[r²SCAN] VSe (#194): proportion of the positive part of the thermal expansion coefficient α at room temperature cancelled by phonons with Grüneisen parameter γ < 0, from the r2SCAN functional = 0.00 %, fully quasi-harmonic mean linear thermal expansivity at room temperature computed with r2SCAN = 11.6 ×10⁻⁶ K⁻¹, thermoelastic relaxation strength ΔTE (r²SCAN, T = 300 K) = 12.88 parts per thousand
[r²SCAN] BaNb2O6 (C2221): proportion of the positive part of the thermal expansion coefficient α at room temperature cancelled by phonons with Grüneisen parameter γ < 0, from the r2SCAN functional = 3 %, fully quasi-harmonic mean linear thermal expansivity at room temperature computed with r2SCAN = 9.9 ×10⁻⁶ K⁻¹, isochoric thermal pressure coefficient γV over the range 300 to 1000 K from r²SCAN = 2.78 MPa/K
[r²SCAN] Ba3Zr2O7 (I4/mmm): proportion of the positive part of the thermal expansion coefficient α at room temperature cancelled by phonons with Grüneisen parameter γ < 0, from the r2SCAN functional = 0.00 %, fully quasi-harmonic mean linear thermal expansivity at room temperature computed with r2SCAN = 9.2 ×10⁻⁶ K⁻¹, maximum coefficient of linear thermal expansion in any direction at room temperature (r2SCAN) = 10.5 ×10⁻⁶ K⁻¹, min. directional CLTE (r2SCAN, 300 K) = 7.7 ×10⁻⁶ K⁻¹, lowest axial thermal expansion coefficient α_min at room temperature from r²SCAN = 7.7 ×10⁻⁶ K⁻¹, range of linear CTE across the three axes (r2SCAN, 300 K) = 2.8 ×10⁻⁶ K⁻¹
[r²SCAN] gamma-Mg2GeO4: proportion of the positive part of the thermal expansion coefficient α at room temperature cancelled by phonons with Grüneisen parameter γ < 0, from the r2SCAN functional = 0.00 %, fully quasi-harmonic mean linear thermal expansivity at room temperature computed with r2SCAN = 6.9 ×10⁻⁶ K⁻¹, absolute deviation from 5 × 10⁻⁶/K of the average CLTE between 300 and 1000 K, calculated with r²SCAN = 3.76 ×10⁻⁶ K⁻¹
[r²SCAN] HfZr7 (Immm): proportion of the positive part of the thermal expansion coefficient α at room temperature cancelled by phonons with Grüneisen parameter γ < 0, from the r2SCAN functional = 0.00 %, fully quasi-harmonic mean linear thermal expansivity at room temperature computed with r2SCAN = 6.8 ×10⁻⁶ K⁻¹, product of the modulus of elasticity E and the squared mean coefficient of linear thermal expansion at room temperature from r²SCAN = 5.37 J/(m³ K²)
[r²SCAN] Pd5Al6 (#71): proportion of the positive part of the thermal expansion coefficient α at room temperature cancelled by phonons with Grüneisen parameter γ < 0, from the r2SCAN functional = 0.00 %, fully quasi-harmonic mean linear thermal expansivity at room temperature computed with r2SCAN = 13.3 ×10⁻⁶ K⁻¹, r2SCAN mismatch in average coefficient of linear thermal expansion at room temperature against a target of 21 × 10⁻⁶/K = 8.7 ×10⁻⁶ K⁻¹
[r²SCAN] Sc2MgN (#59): proportion of the positive part of the thermal expansion coefficient α at room temperature cancelled by phonons with Grüneisen parameter γ < 0, from the r2SCAN functional = 0.00 %, fully quasi-harmonic mean linear thermal expansivity at room temperature computed with r2SCAN = 10.7 ×10⁻⁶ K⁻¹
[r²SCAN] orthorhombic CaHfO3 (Pnma): proportion of the positive part of the thermal expansion coefficient α at room temperature cancelled by phonons with Grüneisen parameter γ < 0, from the r2SCAN functional = 0.00 %, fully quasi-harmonic mean linear thermal expansivity at room temperature computed with r2SCAN = 8.2 ×10⁻⁶ K⁻¹, maximum coefficient of linear thermal expansion in any direction at room temperature (r2SCAN) = 12.2 ×10⁻⁶ K⁻¹, min. directional CLTE (r2SCAN, 300 K) = 2.3 ×10⁻⁶ K⁻¹, lowest axial thermal expansion coefficient α_min at room temperature from r²SCAN = 2.3 ×10⁻⁶ K⁻¹, range of linear CTE across the three axes (r2SCAN, 300 K) = 9.85 ×10⁻⁶ K⁻¹ [experiment: linear thermal expansion coefficient 7.28 10⁻⁶/K (298 to 1273 K)]
[r²SCAN] Cr4GeS8 (#216): proportion of the positive part of the thermal expansion coefficient α at room temperature cancelled by phonons with Grüneisen parameter γ < 0, from the r2SCAN functional = 0.00 %, fully quasi-harmonic mean linear thermal expansivity at room temperature computed with r2SCAN = 10.0 ×10⁻⁶ K⁻¹
[r²SCAN] A15 Mo3Os: proportion of the positive part of the thermal expansion coefficient α at room temperature cancelled by phonons with Grüneisen parameter γ < 0, from the r2SCAN functional = 0.00 %, fully quasi-harmonic mean linear thermal expansivity at room temperature computed with r2SCAN = 6.8 ×10⁻⁶ K⁻¹, r2SCAN thermal pressure coefficient in the high-temperature limit = 6.03 MPa/K
[r²SCAN] La2MnPd9 (#123): proportion of the positive part of the thermal expansion coefficient α at room temperature cancelled by phonons with Grüneisen parameter γ < 0, from the r2SCAN functional = 0.00 %, fully quasi-harmonic mean linear thermal expansivity at room temperature computed with r2SCAN = 16.7 ×10⁻⁶ K⁻¹
[r²SCAN] Ca2Ni3O8 (#12): proportion of the positive part of the thermal expansion coefficient α at room temperature cancelled by phonons with Grüneisen parameter γ < 0, from the r2SCAN functional = 2 %, fully quasi-harmonic mean linear thermal expansivity at room temperature computed with r2SCAN = 6.3 ×10⁻⁶ K⁻¹